| formula | space group | system | method | result | lab value |
|---|---|---|---|---|---|
| ZrMg₂N₂ | P3̄m1 | ε_[0001] = -3%, uniaxial | DFT-r2SCAN | lattice constant a 3.205 Å; lattice constant c 7.499 Å; density 4.178 g/cm³; mean distance to the nearest neighbour 2.229 Å; shortest distance from Mg to its first shell of neighbours 2.228 Å; longest distance from Mg to its first shell of neighbours 2.228 Å | - |
| AlGa₃InSb₅ | R3m | - | DFT-r2SCAN | lattice constant a 4.404 Å; lattice constant c 53.98 Å; density 5.274 g/cm³; mean distance to the nearest neighbour 2.674 Å; shortest distance from Al to its first shell of neighbours 2.677 Å; longest distance from Al to its first shell of neighbours 2.685 Å | - |
| HfSnPtS6 | P312 | - | r²SCAN+rVV10 | lattice constant a 6.209 Å; lattice constant c 5.977 Å; density 5.697 g/cm³; mean distance to the nearest neighbour 2.442 Å; mean distance from S to its 3 nearest neighbours 2.510 Å | - |
| Al₆GaP₄As₃ | R3m | ε_biax = -2% in the (112̄0) plane | DFT-PBEsol | lattice constant a 3.881 Å; lattice constant c 66.00 Å; density 3.302 g/cm³; mean distance to the nearest neighbour 2.359 Å; shortest distance from Al to its first shell of neighbours 2.337 Å; longest distance from Al to its first shell of neighbours 2.422 Å | - |
| Cd4SnGeO8 | C2/m | +1.5% biaxial strain in the (010) plane | DFT-HSE06 | lattice constant a 11.40 Å; lattice constant b 6.256 Å; lattice constant c 6.361 Å; density 6.761 g/cm³; mean distance to the nearest neighbour 2.030 Å; shortest distance from Ge to its first shell of neighbours 1.862 Å | - |
| AgCuLa₄Mg₆ | Fmm2 | - | DFT-r2SCAN | lattice constant a 6.870 Å; lattice constant b 10.36 Å; lattice constant c 17.95 Å; density 4.537 g/cm³; mean distance to the nearest neighbour 3.068 Å | - |
| Ru₅TiSi₄ | P4/mmm | - | DFT-r2SCAN | lattice constant a 2.942 Å; lattice constant c 14.73 Å; density 8.668 g/cm³; mean distance to the nearest neighbour 2.531 Å | - |
| post-perovskite MgGeO₃ | - | ε_biax = +1% in the (010) plane | DFT-r2SCAN | lattice constant a 2.838 Å; lattice constant b 9.303 Å; lattice constant c 7.000 Å; density 5.210 g/cm³; mean distance to the nearest neighbour 1.937 Å; shortest distance from Ge to its first shell of neighbours 1.912 Å | unstrained MgGeO3 (ilmenite, R-3): density = 4.97 g/cm³ |